Simulation summary

We ran r²SCAN on Mo₂WO₉ (Cmmm, #65) and found that its largest normal-mode wavenumber at the simulation cell's Brillouin-zone center is 958.7 cm^-1.

When zincblende InSb is calculated with LDA (remark: doubtful), the largest normal-mode wavenumber at the simulation cell's Brillouin-zone center is 177.3 cm^-1.

We ran PBEsol on ordered AlP₀.₇₅As₀.₂₅ (Amm2, #38) and found that its largest normal-mode wavenumber at the simulation cell's Brillouin-zone center is 425.9 cm^-1.

We ran AM05 on SbAs₃ (R3m, #160) and found that its largest normal-mode wavenumber at the simulation cell's Brillouin-zone center is 228.3 cm^-1.

We ran PBEsol on ordered ZnTe₀.₂₅S₀.₇₅ (P-43m, #215) and found that its largest normal-mode wavenumber at the simulation cell's Brillouin-zone center is 290.6 cm^-1 and its energy relative to the composition-weighted average of ZnTe and ZnS in their F-43m forms is 51.61 meV/atom.

We ran PBEsol on TiO2 (P42/nmc) and found that its largest normal-mode wavenumber at the simulation cell's Brillouin-zone center is 750.9 cm^-1.

When a sheet of Al3GaN4 is calculated with PET-OMat-S (machine-learned potential), the largest normal-mode wavenumber at the simulation cell's Brillouin-zone center is 868.1 cm^-1.

When half-Heusler TiCoAs is calculated with PBE, the largest normal-mode wavenumber at the simulation cell's Brillouin-zone center is 304.6 cm^-1.

When ordered Al₀.₅Ga₀.₅Sb (P-4m2, #115) is calculated with PET-OMat-S (machine-learned potential), the largest normal-mode wavenumber at the simulation cell's Brillouin-zone center is 318.8 cm^-1 and the energy relative to the composition-weighted average of GaSb and AlSb in their F-43m forms is 1.929 meV/atom.

When Na3LiC2O6 (Cm) is calculated with PBE, the largest normal-mode wavenumber at the simulation cell's Brillouin-zone center is 1445 cm^-1.

When CsRbSnI₂Br₄ (I-4m2, #119) is calculated with PET-OMAD-S (machine-learned potential), the largest normal-mode wavenumber at the simulation cell's Brillouin-zone center is 200.8 cm^-1 and the energy relative to the composition-weighted average of CsRbSnI₆ and CsRbSnBr₆ in their F-43m forms is 6.443 meV/atom.

When a sheet of HfZr2S6 is calculated with PET-MAD-S 1.6 (machine-learned potential), the largest normal-mode wavenumber at the simulation cell's Brillouin-zone center is 329.3 cm^-1.

We ran PBEsol on HfZr2TiO8 (I-42m) and found that its largest normal-mode wavenumber at the simulation cell's Brillouin-zone center is 733.7 cm^-1 and its energy relative to the composition-weighted average of Zr₃TiO₈ and Hf₃TiO₈ in their I-42m forms is -0.379 meV/atom.

We ran PET-OMAD-S (machine-learned potential) on Cs₂PdBr₄ (P4/mmm, #123) and found that its largest normal-mode wavenumber at the simulation cell's Brillouin-zone center is 251.4 cm^-1.

We ran PET-MAD-S 1.6 (machine-learned potential) on In3AlTe4 (Cmcm) and found that its largest normal-mode wavenumber at the simulation cell's Brillouin-zone center is 311.8 cm^-1.

When ordered Si₀.₈₇₅Ge₀.₁₂₅ (P-43m, #215) is calculated with GFN1-xTB (tight binding), the largest normal-mode wavenumber at the simulation cell's Brillouin-zone center is 438.8 cm^-1 and the mixing energy relative to Ge and Si in the Fd-3m structure is -53.80 meV/atom.